DFT results

We ran DFT-HSE06 on tetragonal RuAcSbO in P4/nmm, no. 129 and found that its calculated energy band gap is 0.00 eV.
When monoclinic PaSr₃Na₂S₆ in C2/m, no. 12 is calculated with DFT-HSE06, the calculated energy band gap is 2.13 eV.
When monoclinic CmSbBr₆ in C2, no. 5 is calculated with DFT-HSE06, the calculated energy band gap is 3.67 eV.
We ran DFT-r2SCAN on monoclinic Ga₇Ba in C2/m, no. 12 and found that its calculated energy band gap is 0.00 eV.